Calculated properties

With hybrid DFT (HSE06), we obtain for an As vacancy in the interfacial region of pseudomorphic In$_{0.5}$Al$_{0.5}$As on In$_{0.5}$Ga$_{0.5}$As(001) (9.5 Å into the In0.5Ga0.5As from interface 2, at a site bonded to 2 Ga + 2 In) (remark: one site in one model; one charge is only metastable; not converged with the cell's size; this method missed its lab check) a (0/-1) charge transition level above the VBM of In$_{0.5}$Al$_{0.5}$As of 0.91 eV, an E$_{CBM}$(In$_{0.5}$Al$_{0.5}$As) − ε(0/-1) of 0.43 eV, a (-1/-2) charge transition level above the VBM of In$_{0.5}$Ga$_{0.5}$As of 1.16 eV, an E$_{CBM}$(In$_{0.5}$Ga$_{0.5}$As) − ε(-1/-2) of -0.65 eV, a (-1/-2) charge transition level above the VBM of In$_{0.5}$Al$_{0.5}$As of 1.38 eV and an E$_{CBM}$(In$_{0.5}$Al$_{0.5}$As) − ε(-1/-2) of -0.05 eV.